r2SCAN+rVV10 predicts that the reaction O-H* + Ru(PhEt)(Et-chd) → O-Ru(PhEt)(Et-chd·H)* (Ru(PhEt)(Et-chd) = (1-ethyl-1,4-cyclohexadiene)(ethylbenzene)ruthenium) at a full inhibitor layer of acetic acid (bound by AcOH + OH* → C2H3O2* + H2O; 3.4 per nm²) on non-crystalline SiO₂ with 4.1 surface OH groups per square nanometer (simulation cell cross-section 1.45 nm²) (remark: a spectator ligand has slipped on or left its metal; an unconfirmed saddle; one patch of a glass that a learned potential made; the slab has a lower form) has a Bader charge of the reacting O atom at the transition state of -1.49 e, a Bader charge of the reacting H atom at the transition state of 0.35 e, a Bader charge of the reacting Ru atom at the transition state of 0.86 e and a Bader charge of the reacting C atom at the transition state of -0.23 e.